DFT results

Formula; System; Functional; Remark; Result
amorphous 1:1:4 indium-gallium-zinc oxide; "metal with a share of the trapped electrons at interstitial H (charge -1; with two electrons trapped on metals)"; HSE06 on r2SCAN geometries; "such values missed their lab check, which had only other elements; a learned potential made the glass; some sites may ionize in a larger cell; some sites aren't minima in HSE06; some sites include a lasting rearrangement of the glass; most sites are probably less stable than at charge +1"; size of the quadrupole coupling C_Q of ¹¹⁵In (mean over the 3 sites where it's bonded to 5 O) 292 MHz
amorphous In-Ga oxide (In:Ga = 1:1); metal with a share of the trapped electrons at an O vacancy (charge 0); r2SCAN; "such values missed their lab check, which had only other elements; a learned potential made the glass; some sites may ionize in a larger cell; some sites aren't minima in HSE06; some sites include a lasting rearrangement of the glass"; size of the quadrupole coupling C_Q of ¹¹⁵In (mean over the 7 sites where it's bonded to 5 O) 204 MHz
amorphous 3:1:1 indium-gallium-zinc oxide; metal with a share of the trapped electrons at an O vacancy (charge 0); LAK on r2SCAN geometries; "such values missed their lab check, which had only other elements; a learned potential made the glass; some sites may ionize in a larger cell; some sites aren't minima in HSE06; some sites include a lasting rearrangement of the glass"; size of the quadrupole coupling C_Q of ¹¹⁵In (mean over the 8 sites where it's bonded to 5 O) 155 MHz